Simulation summary

| crystal | symmetry | system | theory | remark | result |
|---|---|---|---|---|---|
| clean (110) surface of tungsten | - | MoO2Cl2 adsorbed on a full inhibitor layer of butylphosphonic acid (bound by BuPO3H2 → PC4H10O3* + ½ H2; 5.4 per nm²), 1.48 nm² supercell | transition-state theory on optB88-vdW//r²SCAN+rVV10 | not checked against measurements; the adsorbed precursor is ionized, so this holds only at about one per cell; with estimated vibrations | Arrhenius activation energy of molecular desorption (400 °C) 0.98 eV; log10 of the rate constant of molecular desorption in s⁻¹ (250 °C) 6.9; log10 of the rate constant of molecular desorption in s⁻¹ (400 °C) 9.1; log10 of the rate constant of molecular desorption in s⁻¹ (550 °C) 10.4 |
| 4H-SiC | P63mc | Si-site P (P_Si), 4H phase, q = +1, Si lattice site with 4 Si–C distances of 1.88–1.89 Å | r2SCAN | - | Bader charge of C (mean over 4 atoms 1.8 Å from the defect's centre) -2.47 e; Bader charge of Si (mean over 11 atoms 3.1 Å from the defect's centre) 2.73 e |
| Rh(Me-amd)(CO)2 adsorbed on Al/Rh-terminated RhAl(110) | - | Me-amd: N,N'-dimethylacetamidinate | detailed balance with unit sticking on r²SCAN+rVV10//rev-vdW-DF2 | the same calculation in rev-vdW-DF2 missed its lab check on binding energies | log10 of the desorption rate constant in s⁻¹ (200 °C) -15.7; log10 of the desorption rate constant in s⁻¹ (300 °C) -9.5; log10 of the desorption rate constant in s⁻¹ (400 °C) -5.1 |
| gaseous AlCl2(NHMe) | - | name: dichloro(methylamido)aluminium | ωB97M-V//ωB97X-D3(BJ) | - | N 2p share of the orbital emptied by vertical ionization 76 %; H 1s share of the orbital emptied by vertical ionization 11 %; root-mean-square radius of the orbital emptied by vertical ionization 1.4 Å |
| cubic NiAl | Pm-3m | randomly distributed substitutional Ni on Al sites, defect-to-lattice-site ratio 2.8:100, corresponding to 6% of the aluminum positions | LDA on PBEsol geometries | - | density of states at the Fermi level 0.45 states/(eV atom) |
| Si in place of one Ti atom in the top plane of the Si/Ti-terminated C54-TiSi2(131) surface | - | cell edges a₀ < b₀ < c₀ | rev-vdW-DF2 | this method missed its lab check on pure metals | substitution energy (Si taken from solid Si, Ti returned to solid Ti) 1.33 eV; segregation energy (from the like site 4.6 Å deep, negative if this site is favored) -2.48 eV |
| otherwise H-covered Si(110) | - | band of the Si-Cl stretch of Cl bonded to Si (one mode per cell) at the reacting site before the step SiH2Cl* → SiH* + HCl(g) (at two bonded surface atoms (Si-SiH2Cl and Si-H)), 1.3 nm² cell | rev-vdW-DF2 | not checked against measurements | infrared intensity (per cell, field normal to the surface) 25 km/mol |
| monoclinic HfO2 | P21/c | Pd migration by the interstitial mechanism, path: the lowest for long-range travel within one plane, charge +2 | HSE06 | not checked against measurements | lowest principal value of the saddle's elastic dipole less the ground state's orientation average (positive if it expands the crystal) -6.1 eV; middle principal value of the saddle's elastic dipole less the ground state's orientation average (positive if it expands the crystal) 10.3 eV; highest principal value of the saddle's elastic dipole less the ground state's orientation average (positive if it expands the crystal) 31.4 eV |
| gas-phase dissociation SnMe⁻ → Sn + CH3⁻ | - | - | ωB97M-V//ωB97X-D3(BJ) | not checked against measurements; an atom's spin-orbit lowering may be too small | dissociation energy at 0 K 3.03 eV |
| alpha-Al2O3 | R-3c | Fe on Al's site, charge 0, spin 5/2, about C3 symmetry, nucleus: Fe with 6 O at 1.92 to 2.07 Å, part of the defect and with the most spin | HSE06 | transition-metal guests' couplings missed their lab check; the orbital term is left out, and may be large | principal ⁵⁷Fe hyperfine value (smallest in size) -20.4 MHz; principal ⁵⁷Fe hyperfine value (middle in size) -20.4 MHz; principal ⁵⁷Fe hyperfine value (largest in size) -20.7 MHz; core-polarization part of the isotropic ⁵⁷Fe hyperfine coupling -29.6 MHz |
| silicon interstitial in amorphous Ru37Ta37N26 | - | starting positions at the largest voids, after relaxation, mean over sites | PBEsol on r²SCAN geometries | the same calculation in r2SCAN missed its lab check; a learned potential made the glass; other atoms move most in some hops; single hops understate the barrier to diffusion | barrier of the easiest single hop 1.06 eV; solution energy at the easiest hop's saddle (against bulk Si) 1.36 eV |
| Co(CO)3(NO)(ads) → Co(CO)2(NO)(ads) + CO(ads) on CoSi2(111) with Si termination | - | - | harmonic transition-state theory on r²SCAN+rVV10//rev-vdW-DF2 | the same calculation in rev-vdW-DF2 missed its lab check on barriers; the saddle is mainly another motion than the bond's breaking; a reactant or product has no intact minimum | log10 of the forward rate constant in s⁻¹ (200 °C) 6.4; log10 of the forward rate constant in s⁻¹ (300 °C) 7.4; log10 of the forward rate constant in s⁻¹ (400 °C) 8.1; log10 of the reaction probability per collision from the gas (300 °C) -5.7 |
| 3C-SiC (F-43m) with As on 3.12% of the C sites (1.5×10²¹ cm⁻³) | - | periodic array of neutral dopants, at the undoped r2SCAN lattice | r2SCAN | not checked against measurements | change from spin-orbit coupling in the Fermi level's depth in the band (undoped host with as many electrons in rigid bands) 0.000 eV |
| reaction HfF4(g) + SiH4(g) → Hf(SiH3)F3(g) + HF(g) | - | - | PW6B95-D3(BJ)//ωB97X-D3(BJ) | not checked against measurements | reaction enthalpy at 298 K 215.8 kJ/mol |
| oxygen-deficient Sc-doped rutile TiO2 (2 Ti-site Sc and 1 O vacancy in 8 f.u.) | - | lowest arrangement found, (110) film clamped to the lattice of IrO2, space group Imm2, the ideal rutile cell's axes a ≤ b | r²SCAN+rVV10 | not checked against measurements; for one orientation of the dopants; undoped rutile TiO2 comes out much too soft; includes local shifts around the defects | mean polar displacement of Ti along a 0.070 Å; mean polar displacement of Ti along b 0.070 Å; mean polar displacement of Ti along c 0.000 Å; ionic polarization from formal charges 11.6 μC/cm² |
| gas-phase reaction Co(MeCp)2 + H2 → Co(MeCp)H + MeCpH | - | - | CCSD(T)//PBE0-D3(BJ) | not checked against measurements; a ground state's spin is unsure; a large T1 diagnostic | reaction enthalpy at 298 K 221.8 kJ/mol |
| zinc-blende SiGe | F-43m | Ga on Si's site next to a vacancy of Si, an ordered alloy, net spin 1 μB at charge 0 and 0 μB at charge -1 | DD-r²SCAN | the same atoms are lower as another defect; the spin is unsure; may be a broken-symmetry spin state; such values missed their lab check | vertical emission energy if radiative (electron capture at charge 0) 0.76 eV; vertical photoionization energy (electron release from charge -1) 0.91 eV; vertical emission energy if radiative (hole capture at charge -1) 0.19 eV; vertical photoionization energy (hole release from charge 0) 0.34 eV |
| TiN(111), with a full layer of NH in the places of the next N | - | etch step *NH + HBr(g) → Br (held as an anion, near the surface but with no covalent bond to it) + *NH-H (HBr splitting its H-Br bond), 0.93 nm² cell | r²SCAN+rVV10 | not checked against measurements | adsorption energy before reaction (negative if bound) -0.37 eV; reaction energy (from the separated reactants to the product) -1.00 eV |
| OH-terminated amorphous SiO2 (4.1 OH nm⁻²) | - | reaction O-H* + Ru(tmm)(CO)3 → O-Ru(CO)3(tmm·H)* (Ru(tmm)(CO)3 = tricarbonyl(trimethylenemethane)ruthenium) at a full inhibitor layer of pivalic acid (bound by tBuCOOH + OH* → C5H9O2* + H2O; 2.8 per nm²), 1.45 nm² supercell, gas pressure 10 Pa | transition-state theory on ωB97M-V//r²SCAN+rVV10 | not checked against measurements; one patch of a glass that a learned potential made; the product can fall back, so it assumes a further step that takes 1 s; the slab has a lower form; with estimated vibrations | log10 of the net rate per site in s⁻¹, ignoring competing reactions (150 °C) -21.4; log10 of the net rate per site in s⁻¹, ignoring competing reactions (250 °C) -17.8; log10 of the net rate per site in s⁻¹, ignoring competing reactions (350 °C) -16.7 |
| gas-phase dissociative ionization e⁻ + SiMe3(O2CH) → SiMe3⁺ + O2CH + 2 e⁻ | - | - | ωB97M-V//ωB97X-D3(BJ) | not checked against measurements | thermochemical threshold energy at 0 K 11.55 eV |
| tetragonal (P42/nmc) Hf0.5Zr0.5O2 with Ti on 6.25% of the cation sites | - | clamped to the polar phase's (111) plane at +3% biaxial strain, in its own lowest orientation, one quasi-random Hf15Zr15Ti2O64 cell | r²SCAN+rVV10 | the tetragonal cell is distorted, and is tetragonal only on average | mean Born effective charge of Ti 5.23 e; mean Born effective charge of Hf 5.23 e; mean Born effective charge of Zr 5.33 e; mean Born effective charge of O -2.64 e |
| SiO2 on Si(001) under 1.5% biaxial tension | - | O atom (bonded to 1 H at 1.04 Å and 2 Si at 1.73 Å; bonded to the added H; 4.2 Å into the amorphous SiO2 from the interface) at interstitial H (charge +1; 4.7 Å into the amorphous SiO2 from the interface) in a stack | HSE06 | one small model of the interface | intrinsic-atomic-orbital (IAO) charge of O (ground state) -0.79 e |
| Sn-site B in free-standing 1T-SnS2 single layer | - | - | HSE06 | such sites, shapes and spins missed their lab check | net spin moment (charge 0) 1 μB; distance from the B atom to its nearest neighbour, S (charge 0) 1.91 Å; Bader charge of the B atom (charge 0) 1.57 e; net spin moment (charge -1) 0.0 μB; distance from the B atom to its nearest neighbour, S (charge -1) 1.84 Å; Bader charge of the B atom (charge -1) 1.71 e |
| orthorhombic Al6Re | Cmcm | Re vacancy (V_Re) | RPBE + dilute-defect thermodynamics | not checked against measurements | effective formation energy at low temperature (stoichiometric crystal) 1.08 eV |